DFT results

Formula  System  Functional  Remark  κ$_{lat}$(200 K) [W m-1 K-1]  κ$_{lat}$(400 K) [W m-1 K-1]  κ$_{lat}$(600 K) [W m-1 K-1]
c-boron nitride  $\mathrm{Ta_{B}}$ center, neutral, 2 unpaired electrons, 1e20 defects/cm³  r2SCAN + T-matrix and Boltzmann transport  this method missed its lab check; leaves out scattering by the defect's spin or reorientation  269  255  226